Formula	Symmetry	Case	Functional	Remark	Photon energy at which the absorption coefficient reaches 1 μm⁻¹ [eV]
CsLiCd3O4	Cm	gap: HSE06, wavelength: 450, thickness: 500	r2SCAN with independent particles and HSE06's gap, where absorption reaches 1 per μm	-	1.85
Ba3SiO5	I4/mcm	gap: G0W0, wavelength: 589, thickness: 500	r2SCAN with independent particles and G0W0's gap, where absorption reaches 1 per μm	0.53 eV above the gap	6.26
Sb2Te2Se	R3m	gap: HSE06, wavelength: 589, thickness: 500	r2SCAN+D4 with independent particles and HSE06's gap, where absorption reaches 1 per μm	-	0.31
ZrNbI5 (zirconium niobium iodide)	P-1	gap: HSE06, wavelength: 589, thickness: 500	r2SCAN+D4 with independent particles and HSE06's gap, where absorption reaches 1 per μm	by direct transitions alone, 0.15 eV above the indirect gap	1.59